First-principles data

We ran HSE06-D3(BJ)//r2SCAN+rVV10 on the reaction BH3(g) → BH2* + H* (dissociative adsorption) at neighbouring atoms of two dimers in one row (bare Si and bare Si) on 2×1 reconstruction of the clean Si(001) surface (cell cross-section 2.36 nm² parallel to the surface) (remark: r2SCAN+rVV10 missed its lab check on barriers; a higher saddle may lie on the way; the path was followed in a higher electronic state; the saddle covers only a later part of the step) and found that its activation barrier (from the adsorbed state) is 0.81 eV, its transition-state energy (relative to the separated reactants) is -1.32 eV and its reverse barrier is 0.63 eV. We ran optB88-vdW//r2SCAN+rVV10 on the reaction OH* + tBuCOOH → O2CtBu* + H2O (tBuCOOH = pivalic acid) on methylated amorphous SiO2 as a model for SiOCH, with 2.8 Si–CH3 nm⁻² and 1.4 OH nm⁻² (cell footprint 1.45 nm²) (remark: r2SCAN+rVV10 missed its lab check on barriers; one patch of a glass that a learned potential made; the slab may have a lower form) and found that its activation barrier (from the adsorbed state) is 1.08 eV and its transition-state energy (relative to the separated reactants) is 0.03 eV.